Simulation summary

DFT (r2SCAN) gives Cu substituting for Ru at the Σ9 (221)[1-10] symmetric tilt grain boundary in CsCl-type RuAl (substituting on the most open Ru site, one solute atom per 0.80 nm²) (remark: not checked against measurements) a segregation energy from a substitutional site in bulk RuAl (negative if bound) of 0.44 eV.